crystal & space group & case & theory & remark & result \\
\hline
diamond cubic elemental silicon & - & O-Se pair (O_i–Se_Si), charge +1, spin 1/2, about Cs symmetry, nucleus: Si with 3 Si at 2.34 Å and 1 Se at 2.43 Å, 4.22 Å from the atom with the most spin & r2SCAN on HSE06 geometries & probably depends on the cell's size; the isotropic part lacks core polarization & isotropic ²⁹Si hyperfine parameter A_iso -11.5 MHz; ²⁹Si anisotropic HFCC A_aniso (A∥ = A_iso + 2A_aniso) -7.36 MHz \\
reaction Mo(CH2CHCH2)Cp(CO)2* + O* → Mo(CH2CHCH2)Cp(CO)* + CO2* on Mo(111) & - & - & optB88-vdW//rev-vdW-DF2 & this method puts whole depositions too far uphill; an adsorbate's ring lies on the surface, and has nearly left its metal & reaction energy at infinite separation of the adsorbed species 0.11 eV \\
H-passivated Ge(111) surface with one H per top-layer Ge & - & ordered monolayer of the alkene C12H7F17 (Ge-H* + R-CH=CH2 → Ge-CH2CH2R*, R = 1H,1H,2H,2H-perfluorodecyl) & r2SCAN+rVV10 on rev-vdW-DF2 geometries & this kind of calculation missed its lab check & packing density with the lowest energy per molecule among 2.41, 2.89 and 3.61 2.89 molecules/nm² \\
amorphous Al2O3 surface with an F coverage of 7.2 nm⁻² & - & ligand transfer F* + Al(C2H5)3 → C2H5* + AlF(C2H5)2, which hands C2H5 to a top Al atom (originally bonded to 2 O and 2 F), simulation cell with a 1.11 nm² cross-section parallel to the surface & r2SCAN+rVV10 & this method missed its lab check on barriers; a higher saddle may lie on the way; a more strongly bound state lies off this path; one patch of a glass that a learned potential made; the surface is metastable, as it has a lower form & Ea,overall (largest rise from any state to a later one, incl. desorption) 1.51 eV \\
CCHCHCC on Al/Co-terminated CoAl(110) with 13.2 preadsorbed Al atoms/nm² & - & 0.91 nm² of surface per periodic cell & optB88-vdW//rev-vdW-DF2 & the same calculation in rev-vdW-DF2 missed its lab check on clean surfaces; the clean surface was searched harder than the layer & adsorption energy penalty vs. the clean surface (positive = weaker binding) 0.59 eV \\
transition state of the gas-phase addition Mo((CH3)3CN)2(N(CH3)2)2 + N2H4 → Mo((CH3)3CNH)((CH3)3CN)(N(CH3)2)2(NH2NH) & - & on the singlet potential energy surface & ωB97X-D3(BJ) & - & magnitude of the imaginary vibrational frequency 1567 cm^-1; Mo–H bond length (additional bond between the reactants) 2.19 Å; Mo–H Mayer BO (additional inter-reactant bond) 0.14; net charge of the first reactant fragment from Hirshfeld population analysis 0.12 e \\
silyl-transfer reaction MoO2I2 + Si2Cl6 → MoO2(SiCl3)I + SiCl3I in the gas phase & - & - & ωB97X-D3(BJ) & - & S(TS) − S(separated reactants) at 298 K and 1 bar on the singlet spin surface -202.5 J/(mol K); zero-point energy correction to the activation enthalpy from separated reactants (singlet pathway) 1.5 kJ/mol \\
monoclinic gallium sesquioxide & - & Os substituting for Ga (OsGa), charge +1, spin 1, on the Ga site with 6 O at a mean 2.00 Å, about Cs symmetry, nucleus: O with 2 Ga at 1.88 Å and 1 Os at 1.96 Å, 1.96 Å from the atom with the most spin & HSE06 hybrid DFT & - & ¹⁷O hyperfine coupling (Axx + Ayy + Azz)/3 -3.38 MHz; axial component of the ¹⁷O hyperfine tensor, (A∥ − A_iso)/2 -6.27 MHz; ¹⁷O nuclear quadrupole coupling e²Qq/h 6.20 MHz; asymmetry parameter η 0.25; local spin population from Voronoi analysis 0.134 electrons; s contribution to the site's PAW-sphere spin magnetisation 0.001 electrons \\
zeta-diniobium pentoxide & - & Pt substituting for Nb (PtNb) & DD-RSH-CAM & spin-orbit coupling matters here, and is left out; less sure for a partly filled d or f shell; a lower state may be missing; a charge may not be stable & (2−/−) defect level above the top of the valence band 3.81 eV; (2−/−) defect level below the bottom of the conduction band 1.01 eV; (3−/2−) defect level above the top of the valence band 4.00 eV; (3−/2−) defect level below the bottom of the conduction band 0.82 eV \\
trigonal Al3 Cu2 & No. 164 & - & RPBE on rescaled r2SCAN geometries & not checked against measurements & area-normalized bulk ballistic conductance G_bal/A along [1-210] at room temperature 0.608 ×10¹⁵ S/m² \\
water attack on cluster-modeled GeS2 (GeH2(OH)-SGeH3) with Ge-S bond rupture in aqueous solution & - & associative pathway in pure water, 3 extra explicit H2O & LC-ωPBE-D3(BJ)/SMD//B3LYP-D4 & this method missed its lab check; the change with temperature is unreliable; rough, as its top isn't a saddle & log10 of the per-bond transition state theory rate in s⁻¹ at 80 °C in pure H2O -2.5; log10 of the per-bond transition state theory rate in s⁻¹ at 160 °C in pure H2O -1.3 \\
amorphous In-Zn oxide (In:Zn = 1:2) & - & In atom (neighbours O at 2.08, 2.14, 2.15 and 2.18 Å; H at 1.87 Å; nearest metal In at 3.10 Å; 1.87 Å from the defect) at an O vacancy holding two H (charge 0; as two H on metals; the missing O was bonded to 2 In and 2 Zn; nearest metals In at 2.1 Å, Zn at 2.2 Å, Zn at 2.4 Å, In at 2.8 Å and Zn at 3.0 Å) & r2SCAN ΔSCF & not checked against measurements; a learned potential made the glass; includes a lasting rearrangement of the glass & core-electron binding energy shift ΔCEBE of In 3d from the In mean in the defect-free film 0.04 eV \\
hydroxylated monoclinic ZrO2 (-111) facet with 4.5 μ-OH groups per nm² & - & surface Zr atom (bonded to 6 O, and to Cl of the adsorbate; 1.6 Å below the adsorbate-free surface's top heavy atom) beside reacted SOCl2 (split into OS (on O and Zr), HCl (with H from the slab, on Zr) and Cl (on Zr)), 0.75 nm⁻² coverage & HSE06 ΔSCF on r2SCAN+rVV10 geometries & its lab check passed, but had no case like this; its calibration, in a metal, may not carry over; other products may be lower; less sure for a transition metal in a compound & Zr 3d5/2 core ionization energy (relative to the vacuum level of the surface with no adsorbate, calibrated using one experimental peak) 185.87 eV \\
c-diindium trioxide & - & Mo-Al pair (MoIn–AlIn), charge +1, spin 1, on the In site with 6 O at a mean 2.18 Å and the In site with 6 O at a mean 2.19 Å, about C1 symmetry, nucleus: Mo with 6 O at 2.01 to 2.17 Å, part of the defect and with the most spin & r2SCAN on HSE06 geometries & not checked against measurements & ⁹⁵Mo quadrupolar coupling constant CQ 7.14 MHz \\
initially bare Al(111), then modified (added F: 3.6 per nm²) & - & recoil ejection of F from the surface, kick along the outward normal to the F atom, which has 1 F-Al bond to the surface and is outermost, 0.83 nm² cell at 0 K, one trajectory after a recoil of 7.732 eV & r2SCAN molecular dynamics & - & F height change z(6.33 fs) − z(0) 0.54 Å; F height change z(13.78 fs) − z(0) 1.07 Å; F height change z(21.23 fs) − z(0) 1.51 Å; F height change z(32.03 fs) − z(0) 2.03 Å; F height change z(44.91 fs) − z(0) 2.55 Å; F height change z(59.46 fs) − z(0) 3.07 Å \\
3R-MoS2 & R3m & Be on Mo's site & HSE06 hybrid DFT & a lower state may be missing & (−/0) defect level above the top of the valence band 0.28 eV; (−/0) defect level below the bottom of the conduction band 1.01 eV; (2−/−) defect level above the top of the valence band 0.75 eV; (2−/−) defect level below the bottom of the conduction band 0.55 eV \\
Tb-doped monoclinic ZrO2 (P21/c) with Tb on 18.8% of cation sites and charge-compensating vacancies on 4.69% of O sites & - & stress-free, Zr26Tb6O61 SQS supercell, one configuration & r2SCAN+rVV10 & not checked against measurements & shortest pseudocubic lattice parameter 5.211 Å; middle pseudocubic lattice parameter 5.243 Å; length of the longest pseudocubic cell edge 5.347 Å \\
the aqueous half-reaction [Ni(H2O2)(O2)(H2O)4]⁺ + e⁻ ⇌ [Ni(HO2)2(H2O)4] & - & ligand, in any protonation state: peroxide & ωB97M-V/SMD//B3LYP-D4 with 12 explicit outer waters & the method's mean absolute error on like measurements is 0.19 V; a ligand is largely a radical, so the oxidation state is only formal & standard electrode potential relative to the standard hydrogen electrode (SHE) 0.61 V \\
In-Ga-O in the amorphous phase (In:Ga at. ratio 1:2) & - & nearest metal to an H on metal at interstitial H (charge -1) & LAK on r2SCAN geometries & such values missed their lab check; a learned potential made the glass; some sites include a lasting rearrangement of the glass; most sites probably have a lower form & magnitude of the ⁷¹Ga quadrupole coupling constant C_Q, averaged over 22 sites where the metal is Ga 20.5 MHz; lowest absolute value of e²qQ/h (C_Q) for ⁷¹Ga among 22 such sites occupied by gallium 10.1 MHz; largest magnitude of the ⁷¹Ga quadrupole coupling constant C_Q over 22 sites where the metal is Ga 35.2 MHz; SD (1σ) of absolute ⁷¹Ga C_Q values (22 Ga sites) 8.0 MHz; mean magnitude of the ⁷¹Ga quadrupole coupling constant C_Q over the 8 sites bonded to 3 O and 1 H 24.8 MHz; mean magnitude of the ⁷¹Ga quadrupole coupling constant C_Q over the 12 sites bonded to 4 O and 1 H 16.1 MHz \\
gaseous V(SiMe3)Cl3 & - & name: trichloro(trimethylsilyl)vanadium & ωB97M-V without VV10//ωB97X-D3(BJ) & not checked against measurements & mean static electronic polarizability volume α′ 21.8 Å³ \\
hexagonal gallium mononitride & - & H-In pair (H_i–In_Ga), charge -1, atom: In with 1 H at 1.93 Å and 4 N at 2.14 to 2.15 Å, part of the defect & r2SCAN meta-GGA & - & ground-state Bader charge of In 1.57 e \\
SnF4(001) surface & - & reaction Sn(NMe2)3* + F* + HNMe2(g) → Sn(NMe2)4* + HF(g) at a top Sn atom (originally bonded to 6 F), simulation cell with a 1.65 nm² cross-section parallel to the surface & RPBE//r2SCAN+rVV10 & not checked against measurements; a state may be metastable & reaction energy of the ligand's uptake 1.18 eV \\
an isolated pair of neutral Tc and Re atoms & - & lowest electronic state found, classical scattering by the repulsive part of the potential, Tc striking Re at rest, by laboratory energy & scalar-relativistic r2SCAN & not checked against measurements & Sn at 153 eV 323 eV Å²; Sn at 458 eV 666 eV Å²; Sn at 1526 eV 1340 eV Å²; Sn at 4577 eV 2260 eV Å² \\
the reaction CHCCHCHCHC* → CHCCH* + CHCHC* on N/Ti-terminated TiN(100) & - & - & harmonic transition-state theory on r2SCAN+rVV10//rev-vdW-DF2 & the same calculation in rev-vdW-DF2 missed its lab check on barriers & log10 kf(200 °C) in s⁻¹ -1.7; log10 kf(300 °C) in s⁻¹ 1.0; log10 kf(400 °C) in s⁻¹ 2.8; log10 of the reverse rate coefficient in s⁻¹ per surface site at 300 °C, for unit coverages of the reacting species 7.5 \\